Cr2HfN5Ti2 (space group R3m, No. 160)
functional: r²SCAN
calculated density: 7.680 g/cm3
mean nearest-neighbour distance: 2.112 Å
unit-cell parameter a: 3.042 Å
unit-cell parameter c: 36.28 Å
average Cr-site bond length (6 nearest neighbors): 2.097 Å

NO2SrTa (space group Ima2, No. 46), -4.5% biaxial strain in the (001) plane
functional: LDA
theoretical minimum direct energy gap: 0.810 eV
measured: unstrained NO2SrTa (I4/mcm): band gap = 2.1 eV

Au4Cd3Nb2 (space group P-3m1, No. 164), on the lattice of Zr2Au4Cd3
functional: LAK
electronic DOS in a window of about ±0.2 eV centered on the Fermi energy: 0.546 states/eV per atom

AlHf3 (space group Pm-3n, No. 223)
functional: HISS
mean atomic volume: 20.9 Å³/atom

In2O7Ti2 (space group C2/m, No. 12)
functional: B1WC
theoretical minimum direct energy gap: 4.668 eV

CdSe3Zn2 (space group Cmc21, No. 36)
functional: r²SCAN
electron effective mass m*: 0.12 m₀

F2O6P2Ti (space group P-3, No. 147), at 1.5 GPa
functional: r2SCAN+D3(BJ)
mean atomic volume: 12.2 Å³/atom

Co3Ir (space group Imm2, No. 44), +1.6% biaxial strain in the (001) plane
functional: PBEsol
theoretical energy band gap: 0.00 eV

CuHgScTe3 (space group Cm)
functional: MACE-MPA-0 (machine-learned potential)
incompressibility: 39 GPa

Au4Mg3Mn (space group I4/mmm, No. 139)
functional: r²SCAN
electronic DOS in a window of about ±0.2 eV centered on the Fermi energy: 0.289 states/eV per atom
spin polarisation near the Fermi level: -3.10 %
highest spin magnetic moment among all atomic sites: 4.194 Bohr magnetons

InGa6As7 (space group R3m)
functional: evGW0@r2SCAN
theoretical energy band gap: 1.17 eV

AgSn (space group Pm-3m)
functional: PBEsol
electronic DOS in a window of about ±0.2 eV centered on the Fermi energy: 0.356 states/eV per atom
⟨vF⟩: 12.12 10⁵ m/s

Cr7Pt (space group I4/mmm)
functional: r²SCAN
remark: doubtful
calculated density: 8.466 g/cm3
mean nearest-neighbour distance: 2.584 Å
unit-cell parameter a: 4.233 Å
unit-cell parameter c: 12.24 Å
mean distance between the Cr site and its first-shell neighbors: 2.749 Å

GaInS3 (space group P61, No. 169), +1% biaxial strain in the (0001) plane
functional: PBEsol
hole eff. mass (directional harmonic avg.): 1.685 m₀
E(ε) − E(0): 0.581 meV/atom
mean biaxial stress (tension positive): 0.542 GPa

2H-niobium(IV) sulfide (space group P63/mmc, No. 194), +2% uniaxial strain along [11-20]
functional: r2SCAN+D3(BJ)
electronic DOS in a window of about ±0.2 eV centered on the Fermi energy: 0.902 states/eV per atom
E(ε) − E(0): 3.534 meV/atom
uniaxial normal stress (compression negative): 3.042 GPa

Hg2Sn2AsSb3 (space group Amm2)
functional: HSE06
remark: doubtful: it includes the strain energy of another functional's geometry
energy relative to the C2 ordering: 49.24 meV/atom